Calculated properties

Compound & Space group & System & Method & Surface energy γ [J/m^2] \\
\hline
InMnGaF6 & P312 & (11-20) surface, 8.1 Å film & DFT-PBEsol & 0.35 \\